## Rh3Cu3S8 (R-3m, rhombohedral), P on the S site (next to 1 Cu and 3 Rh), 3.12% P substitution
PBEsol results
N(E) within ~0.4 eV of EF: 0.570 states/eV per atom

## InBiSe2 (R-3m, rhombohedral), (10-10) face, thickness t = 11.0 Å
optB86b-vdW results
calculated Eg: 0.37 eV

## Zr2V3Ir (P63/mmc, hexagonal)
HSE06 results
N(E) within ~0.4 eV of EF: 0.602 states/eV per atom

## Tl2Cu2HfSe4 (C2/m)
PET-OMAD-S (machine-learned potential) results
remark: without LO-TO splitting
ω_max(Γ): 196 1/cm